DFT results

Formula; Symmetry; Case; Theory; Theoretical band gap [eV]
trigonal GaB2P3; P3m1, no. 156; +1.6% biaxial strain in (0001), no Poisson relaxation; DFT-r2SCAN; 0.56